Compound  Space group  System  expt.  Functional  Remark  Result
ZnGeCSe  R3m, no. 160  -  -  PBE+D3  -  DOS within ~0.4 eV of EF 0.049 states/eV per atom
Al2In4As3Sb3  P3m1, no. 156  Ge atom occupying a Sb lattice site (site 3 of 3), 1 in 9  -  PBE+D3  doubtful: it includes the strain energy of another functional's geometry  ΔE_sub 0.80 eV
Al4GaAs5  Imm2, no. 44  (100) surface, 8.0 Å film  -  HSE06@PBE  -  calculated band-gap energy 1.78 eV
CaMgH4  I41md  -  -  PET-OMat-S (machine-learned potential)  doubtful: the cell and its end members may not have kept one structure  mixing enthalpy with respect to P42/mnm MgH2 and P42/mnm CaH2 16.07 meV atom⁻¹
TiZr3Hf2C2N4  Amm2, no. 38  -  -  PBEsol  doubtful: it includes the strain energy of another functional's geometry  mixing enthalpy with respect to I4mm HfZr2CN2 and I4mm HfTi2CN2 34.11 meV atom⁻¹
WTi  Cmmm, no. 65  (010) surface, 6.8 Å film  -  PBE  -  DOS within ~0.2 eV of EF 1.603 states/eV per atom
CaNa4CS  P-6m2, no. 187  P atom occupying a S lattice site, 1 in 4  -  PET-MAD-S 1.6 (machine-learned potential)  -  ΔE_sub 2.92 eV
zinc-blende AlP  F-43m  (110) surface, 5.8 Å film  -  LDA  -  CBM depth below vacuum 5.39 eV
GaTi2C MAX phase  P63/mmc, no. 194  neutral Ti antisite on the Ga site, 32-atom cell, from the pure elements  -  PET-OMAD-S (machine-learned potential)  -  formation energy 1.30 eV
Sb4SSe2Te3  -  Bi atom occupying a Se lattice site (6-fold site) in a sheet, 1 in 4  -  LDA  doubtful  vacuum work function 5.35 eV
monoclinic AlGaO3  C2/m, no. 12  (100) surface, 5.9 Å film  -  LDA  -  CBM depth below vacuum 4.54 eV
Y2EuSe4  I-42d, no. 122  neutral Eu-site vacancy, 28-atom cell, from the pure elements  -  PBE  -  formation energy 4.06 eV
petříčekite (CuSe2)  -  (100) surface, 5.1 Å film  -  PBE  -  γ_surf 0.35 J m⁻²
NbO2  P63/mmc, no. 194  -  -  PBE+D3(BJ)  -  DOS within ~0.2 eV of EF 0.695 states/eV per atom
vacancy-ordered double perovskite MoCs2Cl6  -  neutral Cs self-interstitial, 36-atom cell  -  PBE  doubtful  DOS within ~0.4 eV of EF 0.352 states/eV per atom; spin polarization around the Fermi energy 99.93 %
CuAl  -  (110)-oriented film, about 14 Å thick  -  PBEsol  doubtful  DOS within ~0.2 eV of EF 0.343 states/eV per atom
Al8Te2Se3S3  Cm  sheet, 2 layers  -  HSE06@PBE  -  calculated band-gap energy 2.00 eV
BaSnO2  P21/c  -  -  PBEsol  -  a-axis lattice constant 5.217 Å; cell length b 10.93 Å; cell length c 5.457 Å; density ρ 6.158 g/cm^3; average nearest-neighbour interatomic distance 2.234 Å; β angle of the conventional unit cell 92.65 deg
cubic ZrOS  -  (001) surface, 8.5 Å film  -  LDA  -  average nearest-neighbour interatomic distance 2.144 Å; extent of the slab's atomic coordinates along the surface normal 6.904 Å; shortest interatomic distance 1.892 Å
Hf5Sc  P-62m, no. 189  -  -  PBE  -  DOS within ~0.2 eV of EF 0.649 states/eV per atom
TiSb2  I4/mcm, no. 140  -  -  WC  -  DOS within ~0.2 eV of EF 0.324 states/eV per atom
MgZnSiGeO6  R3  neutral Ge vacancy, 40-atom cell, from the pure elements  -  PET-OMat-S (machine-learned potential)  -  formation energy 9.47 eV
MoGeSi  I4mm  (110) surface, 4.6 Å film  -  PBE  -  γ_surf 1.82 J m⁻²
Si  -  -  a = 5.431 Å (cubic (FCC lattice))  r²SCAN  -  a-axis lattice constant 5.440 Å
GaInNSb  R3m, no. 160  (11-20) surface, 5.8 Å film  -  vdW-DF-C09  doubtful: it includes the strain energy of another functional's geometry  γ_surf 0.64 J m⁻²
Co2NiS4  I41/amd, no. 141  neutral Co-site vacancy, 28-atom cell, from the pure elements  -  PBEsol  doubtful: it includes the strain energy of another functional's geometry  formation energy 2.82 eV
CsNiCl3  P63/mmc  neutral Cs interstitial, 30-atom cell  -  r²SCAN  -  total magnetization of the cell 11 Bohr magnetons; maximum local spin moment 1.589 Bohr magnetons
aurostibite (AuSb2)  -  -  band gap 0 eV (a metal, no gap)  r²SCAN+D4  -  calculated band-gap energy 0.00 eV
β-Si3N4  P63/m  (0001) surface, 5.8 Å film  Si3N4 (phase not stated): mean surface energy 1.8 J/m² (clean powder surface)  revPBE+D3(BJ)  doubtful: it includes the strain energy of another functional's geometry  γ_surf 3.11 J m⁻²
B2 MnNi  -  (110) surface, 8.1 Å film  -  PBEsol  -  DOS within ~0.2 eV of EF 0.622 states/eV per atom; spin polarization around the Fermi energy -22.38 %; maximum local spin moment 3.511 Bohr magnetons
FeCo  R-3m, no. 166  (10-10) surface, 5.0 Å film  -  PBEsol  doubtful  DOS within ~0.2 eV of EF 1.288 states/eV per atom
Sn13Rh4Ca3  Pm-3n, no. 223  -  -  PBE  doubtful: it includes the strain energy of another functional's geometry  heat of formation -0.49 eV atom⁻¹